DFT results

| Crystal | Case | Theory | Remark | NQCC C_Q for ¹⁷O [MHz] | η (EFG) |
|---|---|---|---|---|---|
| amorphous InGaZnO$_{4}$ (a-InGaZnO$_{4}$) | O atom (bonded to 3 In and 1 Zn; 2.75 Å from the defect) at an O vacancy holding two H (charge 0; as two H on metals; the missing O was bonded to 3 In and 1 Ga; nearest metals Ga at 1.7 Å, In at 2.1 Å, In at 2.3 Å, In at 2.6 Å and Zn at 3.4 Å) | DFT-r2SCAN | such values missed their lab check; a learned potential made the glass | 3.45 | 0.16 |